Calculated properties

| compound | system | functional | remark | energy change on adsorption of the intact reactant (negative if bound) [eV] | ΔE_rxn from isolated reactants to product [eV] |
|---|---|---|---|---|---|
| α-cristobalite SiO2(101) surface with 4.9 single silanols/nm² | etch step (*CH2)2(*O)SiF + H(g) → (*CH2)2SiF• + *OH (H• breaking the Si-O back bond, from the O side; CH2 in place of two of the site's O neighbours), in-plane cell area of 1.63 nm² | HSE06-D3(BJ)//r²SCAN+rVV10 with a ωB97M-V cluster correction | not checked against measurements | -0.04 | 1.34 |